Calculations on Sr2CrRuO6 (Cmc21, No. 36) (transition: Curie) with r2SCAN linear response, mean field yield a MFA Curie temperature from linear-response J_ij of 1051 K.
Calculations on Heusler Co2MnSb (transition: Curie) with r2SCAN linear response yield a MFA Curie temperature from linear-response J_ij of 1651 K, a Weiss constant θ from linear-response J_ij of 1330 K, a linear-response magnon bandwidth W of 777 meV and a D_sw (linear response) of 583 meV Å².
With the spins' linear response (PBE+U, then mean field), we obtain for GdFe4Ga2Al6 (Immm) (transition: Curie) a MFA Curie temperature from linear-response J_ij of 655 K and a Weiss constant θ from linear-response J_ij of 60 K.
Calculations on MgMnNi2 (Fm-3m, No. 225) (transition: Curie) with PBE linear response, mean field yield a MFA Curie temperature from linear-response J_ij of 740 K.
Calculations on Mn2FeSi (F-43m, No. 216) (transition: Curie) with r2SCAN linear response, mean field yield a MFA Curie temperature from linear-response J_ij of 1117 K.
With r2SCAN linear response, mean field, we obtain for Ba2ReTcO6 (Fm-3m, No. 225) (transition: Curie) a MFA Curie temperature from linear-response J_ij of 1337 K.
With PBE linear response, mean field, we obtain for CuMnSe2 (Pna21, No. 33) (transition: Curie) a MFA Curie temperature from linear-response J_ij of 317 K.
Calculations on Mn2BiSb (P-3m1, No. 164) (transition: Curie) with r2SCAN linear response, mean field yield a MFA Curie temperature from linear-response J_ij of 777 K.